[PET-OMat-S (machine-learned potential)] VTiO4 (I-4m2, no. 119), +1.2% biaxial strain parallel to (001): energy relative to the unstrained cell = 2.769 meV/atom, mean in-plane stress, positive in tension = 3.119 GPa
[r2SCAN] Mn3PtO (P-4m2), -0.8% uniaxial strain along [110]: lattice constant a = 3.975 Å, lattice constant c = 4.245 Å, density = 9.308 g/cm³, mean distance to the nearest neighbour = 2.179 Å, shortest distance from Mn to its first shell of neighbours = 1.991 Å, longest distance from Mn to its first shell of neighbours = 2.123 Å